First-principles data

[G0W0@HSE06 with spin-orbit coupling] BiCdLi in F-43m, start: HSE06: G0W0 class margin = 1.04 eV, E_inv (G0W0, negative for inverted bands) = -1.04 eV, lasting inversion energy from one-shot GW = -1.04 eV
[AMSET (on r2SCAN's bands)] chalcopyrite MgSb2Sn: electron mobility μ_n in the solar cell = 2254.2 cm²/(V s), hole mobility μ_p in the solar cell = 306.8 cm²/(V s)
[r²SCAN] CoFe3Lu2Si4 in P4/nmm: atomic volume = 14.7 A^3/atom
[r2SCAN+rVV10] C2HfN5Sc in P63/mmc: atomic volume = 13.3 A^3/atom